Calculated properties

formula & space group & system & theory & remark & ionization energy [eV] \\
\hline
Tl$_3$ScSe$_3$ & P2$_1$/m & (0 0 1) surface plane & r²SCAN+rVV10 & - & 4.2 \\
SrCaTi2O6 & Pmc21 & (010) surface & r²SCAN & - & 6.2 \\
RbCuBr$_2$ & Cmcm & (1 3 0) surface plane & r²SCAN+rVV10 & - & 4.1 \\
Sn$_4$S$_5$ & I4/m & (1 1 0) surface plane & r²SCAN+rVV10 & - & 5.0 \\
AlSiCN & Pca2$_1$ & (0 1 0) surface plane & r²SCAN & - & 4.9 \\
SrAg$_2$GeTe$_4$ & I222 & (0 1 0) surface plane & r²SCAN & - & 5.2 \\
Ba$_2$Cu$_2$ThS$_5$ & C2/m & (1 0 $\bar{1}$) surface plane & r²SCAN+rVV10 & - & 5.0 \\
TlBa2NbO6 & C2/m & (11-2) surface & r²SCAN & - & 5.4 \\
CuAlTe$_2$ & I$\bar{4}$2d & (1 1 0) surface plane & r²SCAN & - & 5.2 \\
chalcopyrite-type ZnSnSb$_2$ & - & (1 1 0) surface plane & r²SCAN & - & 4.7 \\
Cs$_2$TeO$_4$ & Pnma & (0 0 1) surface plane & r²SCAN+rVV10 & - & 5.8 \\
CsErCdTe$_3$ & Cmcm & (0 1 0) surface plane & r²SCAN & 4f levels left out & 2.8 \\
NaSrTa$_2$O$_6$F & Imma & (1 0 0) surface plane & r²SCAN & - & 6.4 \\
SrVS$_3$ & Cmc2$_1$ & (1 0 0) surface plane & r²SCAN & - & 4.9 \\
Rb$_3$GaO$_3$ & C2/m & (1 1 $\bar{1}$) surface plane & r²SCAN & - & 3.0 \\
Li$_2$GeS$_3$ & Cmc2$_1$ & (1 0 0) surface plane & r²SCAN & - & 6.2 \\
ZrSn$_2$Se$_4$ & Pbam & (1 1 0) surface plane & r²SCAN+rVV10 & - & 4.8 \\
LiGaCl$_4$ & P2$_1$/c & (0 1 1) surface plane & r²SCAN & - & 8.3 \\
PrAuTe$_2$ & Pbcm & (1 1 0) surface plane & r²SCAN+rVV10 & 4f levels left out & 5.3 \\
2H-CdI2 & P-3m1 & (0001) surface & r²SCAN+rVV10 & - & 6.6 \\
Mn2(PO4)F & C2/c & (10-1) surface & r²SCAN+U & - & 6.2 \\
MgHgO$_2$ & R$\bar{3}$m & (01$\bar{1}$2) surface plane & r²SCAN & - & 6.5 \\
SrBiO$_3$ & P2$_1$/c & (0 1 0) surface plane & r²SCAN & - & 5.2 \\
NiMnO$_2$F$_2$ & P2/c & (0 1 0) surface plane & r²SCAN+U & - & 6.8 \\
NaHgF$_3$ & R3c & (11$\bar{2}$0) surface plane & r²SCAN+rVV10 & - & 7.6 \\
A-La$_2$O$_3$ & - & (01$\bar{1}$1) surface plane & r²SCAN+rVV10 & - & 5.0 \\
SrZrTeO$_6$ & P312 & (0001) surface plane & r²SCAN & - & 5.2 \\
AgCuZrTe3 & C2/m & (20-1) surface & r²SCAN+rVV10 & - & 5.0 \\
Zn$_2$SeS & P$\bar{4}$m2 & (1 1 2) surface plane & r²SCAN+rVV10 & - & 6.1 \\
DyAsTe & Pnma & (1 0 1) surface plane & r²SCAN+rVV10 & 4f levels left out & 4.3 \\
Cu$_2$CdSnTe$_4$ & I$\bar{4}$2m & (0 0 1) surface plane & r²SCAN+rVV10 & - & 4.8 \\
Sc$_2$Ti$_2$O$_7$ & C2/m & (1 1 1) surface plane & r²SCAN+U+rVV10 & - & 6.9 \\